First-principles data

elementary step cyclo[C(O)CHCHCHCHCHCHCH]* + O* -> cyclo[C(O)CCHCHCHCHCHCH]* + OH* on the Cu(111) surface by r²SCAN+rVV10//rev-vdW-DF2 (remark: the same calculation in rev-vdW-DF2 missed its lab check) => activation barrier from the separately adsorbed reactants 1.31 eV